Computed values

A Ga atom (bonded to 4 O; 2.61 Å from the defect) at interstitial H (charge +1; as a hydroxyl; nearest metals Ga at 2.3 Å, Ga at 2.6 Å, In at 2.6 Å, In at 3.0 Å and Ga at 3.0 Å) in amorphous In-Ga-Zn-O (In:Ga:Zn = 2:3:1) was studied in DFT (r2SCAN) (remark: not checked against measurements; a learned potential made the glass; without the cell's charged background, about 0.2 eV higher per unit of positive charge; with the core hole its sign may differ), where its initial-state Ga 1s binding-energy shift (relative to its element's mean in the defect-free film) equals 0.20 eV and its initial-state Ga 1s binding-energy shift (relative to the same atom without the defect) equals 0.10 eV.
A Si atom (in SiH3; bonded to 3 H, and to S of the surface) of the adsorbed product of the step S-H* + SiH3(NiPr2) → S-SiH3* + HNiPr2 on zinc-blende ZnS(110), with one H2S for each top Zn, a third of them split into SH and H (coverage 0.82 per nm²) was studied in PBEsol ΔSCF on r2SCAN+rVV10 geometries (remark: not checked against measurements; the surface is metastable, as it has a lower form; the product may have lower forms), where its core-level Si 2p3/2 binding-energy shift (relative to Si bonded to 3 H and N in gaseous SiH3(NiPr2)) equals -0.98 eV.
Within DD-PBE0 on HSE06 geometries, a tungsten interstitial defect (W_i) in zinc-blende GaAs (No. 216) (charge +2, spin 1, about C3v symmetry, nucleus: Ga with 4 As at 2.40 to 2.55 Å and 1 W at 2.56 Å, 2.56 Å from the atom with the most spin) (remark: the isotropic part lacks core polarization) is found to have an isotropic ⁶⁹Ga hyperfine coupling a of -50.2 MHz and an axial ⁶⁹Ga hyperfine coupling b (A∥ = a + 2b) of -0.35 MHz.
the reaction HI* → H* + I* on Ru(0001) precovered with 1.9 chd per nm² (1.59 nm² cell, chd: 1,3-cyclohexadiene) was studied in harmonic transition-state theory on RPBE//rev-vdW-DF2 (remark: the saddle is mainly another motion than the bond's breaking), where its log10 of the backward rate constant in s⁻¹ (300 °C, per site at unit coverages) equals -6.7.
Within RPBE on r2SCAN geometries, vacancy-assisted bismuth migration in Ta2AlC (No. 194) (on Al's site, paired with a vacancy of Al) (remark: not checked against measurements; may not be converged with the cell's size) is found to have a solute-vacancy binding energy (positive if they attract) of 0.53 eV.
Ga vacancy near the pseudomorphic Al0.25Ga0.75N/GaN(0001) interface (4.2 Å into the Al0.25Ga0.75N from interface 1, the Ga face, (0001), of GaN against Al0.25Ga0.75N) was studied in TASK (remark: one site in one model; the same calculation in HSE06 missed its lab check), where its transition level above valence band of GaN (0/-1) equals 0.88 eV, its transition level above valence band of GaN (-1/-2) equals 1.27 eV and its transition level above valence band of GaN (-2/-3) equals 1.68 eV.
Within rev-vdW-DF2//r2SCAN+rVV10, the removal of one surface atom as SiCl3(g) on initially bare Si(111), with adatoms and rest atoms (2×2), after adsorbing 7.8 HCl per nm² (1.53 nm² cell) (remark: not checked against measurements; a rebuilt layer, which a real surface needn't reach; an upper bound) is found to have a removal energy (at the easiest site found, with any ligands taken from the surface) of 2.66 eV.
Within hybrid DFT (HSE06), Ir on Zr's site in monoclinic ZrO2 (P21/c) (charge +3, spin 2, about C1 symmetry, nucleus: O with 1 Ir at 1.94 Å and 3 Zr at 2.31 to 2.76 Å, 1.94 Å from the atom with the most spin) is found to have an isotropic ¹⁷O hyperfine coupling a of -8.10 MHz, an axial ¹⁷O hyperfine coupling b (A∥ = a + 2b) of -6.29 MHz, a quadrupole coupling eQVzz/h of ¹⁷O of -3.96 MHz, a field-gradient asymmetry η of 0.72, a net spin on the atom (in its Voronoi cell) of 0.290 electrons and a net s spin on the atom (in its PAW sphere) of 0.006 electrons.
A silicon–boron defect pair (Si_C–B_C) in cubic diamond (C) (charge 0, spin 1/2, about C3v symmetry, nucleus: C with 4 C at 1.53 to 1.55 Å, 4.2 Å from the atom with the most spin, mean of 3 alike) was studied in r2SCAN on HSE06 geometries, where its net spin on the atom (in its Voronoi cell) equals 0.015 electrons.
Within DFT (r2SCAN), an In atom (bonded to 6 O; to 5 O without the defect; 2.20 Å from the defect) at an O vacancy (charge +2; the missing O was bonded to 4 In; nearest metals In at 2.1 Å, In at 2.2 Å, In at 2.5 Å, In at 2.7 Å and In at 3.0 Å) in amorphous In-Ga-Zn oxide (In:Ga:Zn = 10:1:1) (remark: such values missed their lab check, which had only other elements; a learned potential made the glass; includes a lasting rearrangement of the glass) is found to have a quadrupole coupling C_Q of ¹¹⁵In of -158 MHz and a field-gradient asymmetry η of 0.17.
A C atom (in C9H23HfN3; bonded to 2 H, N and C; one of 2 alike) of the adsorbed product of the step O-Hf(NEtMe)3* + O → O-Hf(NEtMe)2(NMeCHMe)* + OH (earlier: Hf(NEtMe)4 binds at O-H and loses NEtMe as HNEtMe) on hydroxylated (-111) face of monoclinic-phase HfO2 bearing 2.3 terminal and 2.3 bridging OH groups per square nanometer (coverage 0.76 per nm²) was studied in r2SCAN ΔSCF on r2SCAN+rVV10 geometries (remark: not checked against measurements; the product may have lower forms), where its core-level C 1s binding-energy shift (relative to C bonded to 2 H, N and C in gaseous Hf(NEtMe)4) equals -0.45 eV, its initial-state part of the C 1s shift (relative to C bonded to 2 H, N and C in gaseous Hf(NEtMe)4) equals 0.64 eV and its final-state (screening) part of the C 1s shift (relative to C bonded to 2 H, N and C in gaseous Hf(NEtMe)4) equals -1.09 eV.
ZrCp2Cl2 adsorbed on Si-terminated ZrSi2(021) (axes c < a < b) was studied in rev-vdW-DF2 (remark: this method missed its lab check), where its adsorption energy (negative if bound) equals -1.10 eV and its formation energy (against Zr(s), CH4(g), HCl(g) and H2(g)) equals 5.44 eV.
the reaction Ir(cyclo[CCHCHCHCH])* → Ir* + cyclo[CCHCHCHCH]* on Ir(100) was studied in RPBE//rev-vdW-DF2 (remark: an adsorbate's ring lies on the surface, and has nearly left its metal), where its activation barrier from the adsorbed reactant equals 0.48 eV.
O interstitial near the amorphous HfO2/amorphous InGaZn4O7 interface (1.0 Å into the amorphous InGaZn4O7 from interface 2, bonded to 2 O at charge +2, bonded to 2 Hf + 1 Zn at charge -2) was studied in TASK (remark: one site in one model; a metastable level in HSE06; the glass itself may hold the carrier; the defect moves or rebonds away from this site; not converged with the cell's size; its depth differs with its charge; the same calculation in HSE06 missed its lab check), where its transition level above valence band of amorphous InGaZn4O7 (0/-1) equals 1.70 eV.
an uncharged 180° domain wall in an SnS-type monolayer of SnGeTe2 (Ge and Te above, Sn and Te below) (started on a row with an upper metal, two walls per 6 cells) was studied in DFT (LDA) (remark: not checked against measurements; the wall may be at a saddle, and functionals differ widely), where its wall energy (negative if stripes are preferred) equals 14.97 meV/Å and its peak polar displacement between the walls as a share of the uniform layer's equals 0.46.
P42/nmc tetragonal HfO2, Be on 3.12% of cation sites, compensating O vacancies on 1.56% of O sites (clamped to the polar phase's (111) plane at 0% biaxial strain, in its own lowest orientation, one quasi-random Hf31BeO63 cell) was studied in DFT (r2SCAN) (remark: the same calculation in r2SCAN+rVV10 missed its lab check; the tetragonal cell is distorted, and is tetragonal only on average), where its energy relative to the polar Pca21 film equals 26.9 meV per formula unit.
H2 on the Al/Ni-terminated (110) surface of NiAl at an initial H coverage of 14.9 atoms nm⁻² (0.94 nm² cell) was studied in RPBE//rev-vdW-DF2 (remark: the same calculation in rev-vdW-DF2 missed its lab check on clean surfaces), where its adsorption energy (negative if bound) equals -0.04 eV and its change in adsorption energy from the clean surface (positive if weaker) equals -0.05 eV.
A hafnium–aluminum defect pair (Hf_La–Al_La) in A-type La2O3 (charge +1) was studied in DFT (r2SCAN), where its Bader charge of O (one atom 3.8 Å from the defect's centre) equals -1.41 e, its Bader charge of La (mean over 2 atoms 4.2 Å from the defect's centre) equals 2.09 e, its Bader charge of O (mean over 2 atoms 4.4 Å from the defect's centre) equals -1.38 e, its Bader charge of La (one atom 4.9 Å from the defect's centre) equals 2.09 e and its Bader charge of O (one atom 5.3 Å from the defect's centre) equals -1.40 e.
Within DFT (r2SCAN), an O atom (bonded to 1 In and 2 Ga; 3.65 Å from the defect) at an O vacancy with one H 3.6 Å away (charge -1; as H on metal; the missing O was bonded to 1 Ga and 3 Zn; the metals nearest to the vacant site are Zn at 1.2 Å, Ga at 1.6 Å, Zn at 2.4 Å, Ga at 3.0 Å and Ga at 3.5 Å) in amorphous In-Ga-Zn oxide (In:Ga:Zn = 1:3:2) (remark: such values missed their lab check; a learned potential made the glass; metals trap two of the electrons, and in HSE06 such forms are almost never as stable as charge +1) is found to have a quadrupole coupling C_Q of ¹⁷O of 5.64 MHz and a field-gradient asymmetry η of 0.45.
A surface Mo atom (bonded to 10 Mo, and to Al of the adsorbate; level with the adsorbate-free surface's top heavy atom; one of 2 alike) beside reacted AlMeCl2 (split into CH3Al (on Mo) and 2 × Cl (on Mo)) on bare Mo(110) (coverage 0.89 per nm²) was studied in r2SCAN ΔSCF on r2SCAN+rVV10 geometries (remark: its lab check passed, but had no case like this; other products may be lower), where its core-level Mo 3d5/2 binding energy (from the Fermi level, calibrated to one measured line) equals 227.55 eV, its core-level Mo 3d5/2 binding-energy shift (relative to the substrate's own line) equals -0.34 eV, its initial-state part of the Mo 3d5/2 shift (relative to the substrate's own line) equals -0.30 eV and its final-state (screening) part of the Mo 3d5/2 shift (relative to the substrate's own line) equals -0.04 eV.
the reaction H2* → 2 H* on Al/Co-terminated CoAl(110) precovered with 14.3 Al per nm² (0.91 nm² cell) was studied in rev-vdW-DF2 (remark: not checked against measurements; an adsorbed state may be short-lived), where its reaction energy (each species adsorbed separately) equals -0.84 eV.
graphene (free-standing) with a six-atom, single-ring hole whose 6 rim atoms each bear one H, plus one N atom was studied in HSE06-D3(BJ) on r2SCAN+rVV10 geometries (remark: r2SCAN+rVV10 missed the one such barrier measured; bonds of the sheet break open; partly strain, at r2SCAN+rVV10's lattice constant), where its barrier to pass through the sheet from where it lands equals 0.95 eV, its energy relative to the free atom (at the transition state for passing through) equals -0.36 eV, its energy relative to ½ N2 (at the transition state for passing through) equals 4.51 eV and its energy relative to an adatom on the pristine sheet (at the transition state for passing through) equals 0.05 eV.
A copper–gallium defect pair (Cu_i–Ga_Al) in alpha-Al2O3 (charge 0, spin 1/2, about C3 symmetry, nucleus: Al with 6 O at 1.84 to 1.99 Å, 3.35 Å from the atom with the most spin, mean of 3 alike) was studied in DD-PBE0 on HSE06 geometries (remark: this charge is never the stable one), where its net spin on the atom (in its Voronoi cell) equals 0.001 electrons.
a perovskite-type BaTiO3/CaTiO3 superlattice with (111) interfaces (2 and 2 cation planes in turn, stress-free, space group R3, pseudocubic axes a ≤ b ≤ c) was studied in r2SCAN+rVV10 (remark: not checked against measurements), where its mean polar displacement of Ti along a equals 0.089 Å, its mean polar displacement of Ti along b equals 0.090 Å and its mean polar displacement of Ti along c equals 0.090 Å.